indium gallium zinc oxide (ZnInGaO4) (R3m), Er replacing Ga (ErGa), ordered model, neutral / PBEsol / Er self-force constant along the softest principal axis: 18.3 eV/Å² / middle eigenvalue of the on-site force-constant matrix of Er: 23.1 eV/Å² / on-site spring constant k_max of erbium in the direction of greatest stiffness: 23.1 eV/Å²